DFT results

With GW (G₀W₀@r2SCAN), we obtain for Ga4Al3P3As4 (space group #44) a calculated min. direct gap of 1.991 eV.

Calculations on TaNbMo2 (space group Pmmm) (-3% biaxial strain in the (010) plane, other dimensions held) with DFT (PBEsol) yield a lowest optical-branch frequency at the BZ center (negative for an imaginary mode) of 175.5 cm⁻¹.